Computed values

Compound  Space group  System  Theory  Mean outward NN displacement Δr around the defect [Å]  Maximum change in position of a host atom [Å]
rhombohedral LiGdSe$_{2}$  R$\bar{3}$m  neutral lithium vacancy, 28-atom cell  PBEsol  0.056  0.062